At the r²SCAN+D4 level, As1 N1 O1 (Cc) shows an average ε_∞ of 3.717 and a zero-frequency electronic refractive index (directional average) of 1.928.